Calculated properties

According to r2SCAN, Sr2BiAlS5 in Cmc21 has an average net Bader charge per Sr atom of 1.56 e, an average net Bader charge per Bi atom of 1.35 e, an average net Bader charge per Al atom of 2.33 e and an average net Bader charge per S atom of -1.36 e.

According to r2SCAN, tetragonal NbV₅Mo₄ in P4/mmm, tetragonal has an average net Bader charge per Nb atom of -0.08 e, an average net Bader charge per V atom of 0.55 e and an average net Bader charge per Mo atom of -0.67 e.

According to r2SCAN, orthorhombic SrNi₄C₂ in Cmmm, orthorhombic has an average net Bader charge per Sr atom of 1.39 e, an average net Bader charge per Ni atom of 0.21 e and an average net Bader charge per C atom of -1.11 e.

According to r2SCAN, tetragonal Cu₅AuZn₄ in P4/mmm, tetragonal has an average net Bader charge per Cu atom of -0.06 e, an average net Bader charge per Au atom of -0.44 e and an average net Bader charge per Zn atom of 0.19 e.

At the r2SCAN level, orthorhombic AuScSnS₃ in Cmcm, orthorhombic shows an average net Bader charge per Au atom of 0.00 e, an average net Bader charge per Sc atom of 1.89 e, an average net Bader charge per Sn atom of 1.17 e and an average net Bader charge per S atom of -1.02 e.

At the r2SCAN level, hexagonal Sc₂CrRu₃ in P6₃/mmc, hexagonal shows an average net Bader charge per Sc atom of 1.55 e, an average net Bader charge per Cr atom of 0.37 e and an average net Bader charge per Ru atom of -1.16 e.

According to r2SCAN+U, rhombohedral Li₂TiV₃O₈ in R3̄m, rhombohedral has an average net Bader charge per Li atom of 0.90 e, an average net Bader charge per Ti atom of 2.34 e, an average net Bader charge per V atom of 2.02 e and an average net Bader charge per O atom of -1.28 e.

At the r2SCAN level, monoclinic Rb₂CeNpN₄ in P2/m, monoclinic shows an average net Bader charge per Rb atom of 0.77 e, an average net Bader charge per Ce atom of 2.02 e, an average net Bader charge per Np atom of 2.30 e and an average net Bader charge per N atom of -1.46 e.

At the r2SCAN level, tetragonal ScZrV₂Sb₂ in I4mm, tetragonal shows an average net Bader charge per Sc atom of 1.45 e, an average net Bader charge per Zr atom of 1.23 e, an average net Bader charge per V atom of 0.45 e and an average net Bader charge per Sb atom of -1.79 e.

At the r2SCAN level, tetragonal BaPd₂SnP in P4/nmm, tetragonal shows an average net Bader charge per Ba atom of 1.27 e, an average net Bader charge per Pd atom of -0.45 e, an average net Bader charge per Sn atom of 0.16 e and an average net Bader charge per P atom of -0.53 e.

At the r2SCAN level, TlSc(CO3)2 in C2/c shows an average net Bader charge per Tl atom of 0.84 e, an average net Bader charge per Sc atom of 2.22 e, an average net Bader charge per C atom of 2.40 e and an average net Bader charge per O atom of -1.31 e.

According to r2SCAN, orthorhombic AgBiSCl₂ in Cmcm, orthorhombic has an average net Bader charge per Ag atom of 0.53 e, an average net Bader charge per Bi atom of 1.56 e, an average net Bader charge per S atom of -0.78 e and an average net Bader charge per Cl atom of -0.66 e.

At the r2SCAN level, orthorhombic Sr₃Al₁₁ in Immm, orthorhombic shows an average net Bader charge per Sr atom of 1.25 e and an average net Bader charge per Al atom of -0.34 e.

According to r2SCAN+U, orthorhombic CoIn₂TeO₈ in Cmmm, orthorhombic has an average net Bader charge per Co atom of 1.79 e, an average net Bader charge per In atom of 2.05 e, an average net Bader charge per Te atom of 3.45 e and an average net Bader charge per O atom of -1.17 e.

According to r2SCAN+rVV10, monoclinic NH₄SnBr₃ (ammonium tribromostannate(II)) in P2₁, monoclinic has an average net Bader charge per N atom of -1.15 e, an average net Bader charge per H atom of 0.48 e, an average net Bader charge per Sn atom of 1.19 e and an average net Bader charge per Br atom of -0.66 e.

At the r2SCAN level, tetragonal CeNi₂Ge₂ in I4/mmm, tetragonal shows an average net Bader charge per Ce atom of 1.54 e, an average net Bader charge per Ni atom of -0.33 e and an average net Bader charge per Ge atom of -0.44 e.

According to r2SCAN+rVV10, rhombohedral Tl₃Ce₃FeSe₈ in R3̄m, rhombohedral has an average net Bader charge per Tl atom of 0.58 e, an average net Bader charge per Ce atom of 1.81 e, an average net Bader charge per Fe atom of 1.22 e and an average net Bader charge per Se atom of -1.05 e.

At the r2SCAN+U level, triclinic Sr₄Fe₂WMoO₁₂ in P1̄, triclinic shows an average net Bader charge per Sr atom of 1.63 e, an average net Bader charge per Fe atom of 1.90 e, an average net Bader charge per W atom of 3.16 e, an average net Bader charge per Mo atom of 2.39 e and an average net Bader charge per O atom of -1.32 e.

At the r2SCAN level, monoclinic Mg₂RuZn₆ in C2/m, monoclinic shows an average net Bader charge per Mg atom of 1.58 e, an average net Bader charge per Ru atom of -1.70 e and an average net Bader charge per Zn atom of -0.24 e.

At the r2SCAN+rVV10 level, KBa2NpS5 in Immm shows an average net Bader charge per K atom of 0.88 e, an average net Bader charge per Ba atom of 1.48 e, an average net Bader charge per Np atom of 2.02 e and an average net Bader charge per S atom of -1.17 e.

According to r2SCAN, orthorhombic Ag₃SeF₂ in Immm, orthorhombic has an average net Bader charge per Ag atom of 0.64 e, an average net Bader charge per Se atom of -0.39 e and an average net Bader charge per F atom of -0.77 e.

According to r2SCAN+U, cubic K₂PbNi(NO₂)₆ (potassium lead hexanitronickelate(II)) in Fm3̄, cubic has an average net Bader charge per K atom of 0.92 e, an average net Bader charge per Pb atom of 1.45 e, an average net Bader charge per Ni atom of 1.21 e, an average net Bader charge per N atom of 0.46 e and an average net Bader charge per O atom of -0.60 e.

At the r2SCAN level, Ba2Mg3In5 in P-4m2 shows an average net Bader charge per Ba atom of 1.23 e, an average net Bader charge per Mg atom of 1.31 e and an average net Bader charge per In atom of -1.28 e.

According to r2SCAN+U, tetragonal Ba₂Cu₃O₄Cl₂ in I4/mmm, tetragonal has an average net Bader charge per Ba atom of 1.60 e, an average net Bader charge per Cu atom of 1.12 e, an average net Bader charge per O atom of -1.23 e and an average net Bader charge per Cl atom of -0.82 e.

According to r2SCAN, hexagonal Dy₅Si₃C in P6₃/mcm, hexagonal has an average net Bader charge per Dy atom of 1.53 e, an average net Bader charge per Si atom of -1.89 e and an average net Bader charge per C atom of -2.00 e.

At the r2SCAN level, tetragonal LiLuOSe in P4/nmm, tetragonal shows an average net Bader charge per Li atom of 0.86 e, an average net Bader charge per Lu atom of 2.14 e, an average net Bader charge per O atom of -1.41 e and an average net Bader charge per Se atom of -1.59 e.

According to r2SCAN, trigonal RaBiPtO₆ in P312, trigonal has an average net Bader charge per Ra atom of 1.75 e, an average net Bader charge per Bi atom of 2.49 e, an average net Bader charge per Pt atom of 1.85 e and an average net Bader charge per O atom of -1.02 e.

At the r2SCAN level, tetragonal ZnIrSbO₆ in P4₂nm, tetragonal shows an average net Bader charge per Zn atom of 1.44 e, an average net Bader charge per Ir atom of 2.13 e, an average net Bader charge per Sb atom of 3.02 e and an average net Bader charge per O atom of -1.10 e.

At the r2SCAN level, tetragonal Ti₂Fe₄GaAl in P4/mmm, tetragonal shows an average net Bader charge per Ti atom of 1.29 e, an average net Bader charge per Fe atom of -1.00 e, an average net Bader charge per Ga atom of -0.19 e and an average net Bader charge per Al atom of 1.63 e.

At the r2SCAN+rVV10 level, C7H8OS2 in Pca21 shows an average net Bader charge per C atom of -0.05 e, an average net Bader charge per H atom of 0.07 e, an average net Bader charge per O atom of -1.31 e and an average net Bader charge per S atom of 0.56 e.

According to r2SCAN, monoclinic BaAu₄Ga in C2/m, monoclinic has an average net Bader charge per Ba atom of 1.39 e, an average net Bader charge per Au atom of -0.49 e and an average net Bader charge per Ga atom of 0.56 e.

According to r2SCAN, monoclinic La₆NiAg₂ in P2₁/c, monoclinic has an average net Bader charge per La atom of 0.81 e, an average net Bader charge per Ni atom of -1.54 e and an average net Bader charge per Ag atom of -1.65 e.